First-principles data

DFT-LDA run on wurtzite Al0.67Sc0.33N with Lu on 2.08% of the cation sites, stress-free, one quasi-random Al31Sc16LuN48 cell, single domain (remark: the same calculation in r2SCAN+rVV10 missed its lab check) finished: d33 = 36.2 pm/V, d31 = -12.8 pm/V, d15 = -2.5 pm/V, d33,f of a substrate-clamped film along the c axis = 16.05 pm/V
GGA-PBEsol run on Pca2₁ HfO2 with 3.12% Co on cation sites, compensated by vacancies on 1.56% of O sites, σ = 0, Hf31CoO63 SQS (one configuration), monodomain, direction 1 = longest axis, direction 3 = +P defined from the fluorite structure (remark: not checked against measurements) finished: d33 = -1.8 pm/V, d31 = -2.8 pm/V, d32 = -2.3 pm/V, d15 = -2.9 pm/V, d24 = 7.5 pm/V, d33,f of a substrate-clamped film along the c axis = -3.39 pm/V
r2SCAN+rVV10 run on wurtzite AlN doped with 8.33% Y on the cation sites, zero stress, single Al44Y4N48 SQS, monodomain state (remark: this method missed its lab check) finished: d33 = 7.3 pm/V, d31 = -3.0 pm/V, d15 = -3.2 pm/V, d33,f of a substrate-clamped film along the c axis = 5.20 pm/V
HSE run on wurtzite AlN with Ca on 25% of the cation sites and Hf on 25% of the cation sites, stress-free, one quasi-random Al24Ca12Hf12N48 cell, single domain (remark: the same calculation in r2SCAN+rVV10 missed its lab check) finished: d33 = 35.4 pm/V, d31 = -12.2 pm/V, d15 = -3.3 pm/V, d33,f of a substrate-clamped film along the c axis = 17.52 pm/V